Simulation summary

Calculations on MoSi2-type Au2Al (No. 139) with mBEEF yield a density of electronic states g(E) within roughly 0.2 eV on either side of the Fermi level of 0.228 states/eV per atom and an average Fermi velocity of 11.98 10⁵ m/s.
With r²SCAN+SOC, we obtain for VRu2Zn (No. 123) (P = 8 GPa) a density of electronic states g(E) within roughly 0.2 eV on either side of the Fermi level of 0.615 states/eV per atom and an average Fermi velocity of 3.736 10⁵ m/s.
With r2SCAN, we obtain for FePdCu2 (No. 99) (uniaxial strain ∥ [100]: +2%) a density of electronic states g(E) within roughly 0.2 eV on either side of the Fermi level of 0.507 states/eV per atom, an average Fermi velocity of 4.839 10⁵ m/s, a spin polarization P close to the Fermi level of -45.45 %, a maximum local spin moment of 3.202 μ_B, an energy relative to the unstrained structure of 1.933 meV atom⁻¹ and a uniaxial tensile stress (negative in compression) of 2.417 GPa.
With HSE06, we obtain for NbWSi2C4 (No. 156) a density of electronic states g(E) within roughly 0.2 eV on either side of the Fermi level of 0.245 states/eV per atom.
With r2SCAN, we obtain for InAl3P3Bi (No. 156) (P = 4.5 GPa) a density of electronic states g(E) within roughly 0.2 eV on either side of the Fermi level of 0.069 states/eV per atom.
Calculations on CaCuPtSi2 (No. 119) (biaxially strained by +2.4% in the (001) plane) with PBEsol yield a density of electronic states g(E) within roughly 0.2 eV on either side of the Fermi level of 0.431 states/eV per atom, an energy relative to the unstrained structure of 8.699 meV atom⁻¹ and a ⟨σ∥⟩ (tension positive) of 3.506 GPa.
With MS-B86bl, we obtain for Mg2NiN2 (No. 12) (biaxially strained by +1.5% in the (001) plane) a density of electronic states g(E) within roughly 0.2 eV on either side of the Fermi level of 0.136 states/eV per atom.
Calculations on Mo3Ir (No. 223) (uniaxial strain ∥ [111]: +1%) with TPSS yield a density of electronic states g(E) within roughly 0.2 eV on either side of the Fermi level of 1.143 states/eV per atom.
With LDA, we obtain for L12 TiCo3 (Pm-3m) (+2.4% biaxial strain in the (110) plane) a density of electronic states g(E) within roughly 0.2 eV on either side of the Fermi level of 1.405 states/eV per atom, an average Fermi velocity of 2.137 10⁵ m/s, a spin polarization P close to the Fermi level of -52.42 % and a maximum local spin moment of 1.007 μ_B.
With r2SCAN, we obtain for B19 MoRh (No. 51) a density of electronic states g(E) within roughly 0.2 eV on either side of the Fermi level of 0.770 states/eV per atom and an average Fermi velocity of 5.315 10⁵ m/s.
With r²SCAN+rVV10+SOC, we obtain for SnSe (No. 166) (at the lattice parameters of GeSe) a density of electronic states g(E) within roughly 0.2 eV on either side of the Fermi level of 0.279 states/eV per atom and an average Fermi velocity of 5.827 10⁵ m/s.
Calculations on Mo4CuGa (No. 97) (at the lattice parameters of Ta4CuGa) with PBEsol+SOC yield a density of electronic states g(E) within roughly 0.2 eV on either side of the Fermi level of 0.702 states/eV per atom.